DFT results

Calculations on Ag₃Hg₂GaO₂ (space group P-3m1, #164) with r2SCAN meta-GGA yield a formation energy from the elements of -0.67 eV/atom.
Calculations on NaAuS₂ (space group C2/m, #12) with r2SCAN, of the electrons alone, at long wavelengths yield a double refraction of 1.531 and a n of 2.651.
With r2SCAN meta-GGA, we obtain for MgPdAl₂ (space group Fm-3m, #225) a cell volume per atom of 15.6 A^3/atom.
Calculations on WO3 (space group P63cm) with HSE06 hybrid DFT yield a calculated VBM–CBM gap of 3.30 eV. When WO3 (phase not stated) is measured, the band gap is 2.7 eV (indirect, approximate).